[DD-RSH-CAM] LiNbO3-type LiTaO₃, gallium substituting for tantalum (Ga_Ta): distance from the Ga atom to its nearest neighbour, O (charge -2) = 1.93 Å, displacement of the Ga atom from the lattice site (charge -2) = 0.01 Å
[HSE06] HfZrO₄ (P1̄), gallium substituting for hafnium (Ga_Hf), ordered alloy (remark: this charge state isn't settled): distance from the Ga atom to its nearest neighbour, O (charge +1) = 1.90 Å, displacement of the Ga atom from the lattice site (charge +1) = 0.17 Å, distance from the Ga atom to its nearest neighbour, O (charge -1) = 1.93 Å, displacement of the Ga atom from the lattice site (charge -1) = 0.17 Å, distance from the Ga atom to its nearest neighbour, O (charge -3) = 2.08 Å, displacement of the Ga atom from the lattice site (charge -3) = 0.17 Å